r2SCAN+rVV10 run on trigonal Gd3CNH2 (P-3m1) finished: cell volume per atom = 14.9 Å^3/atom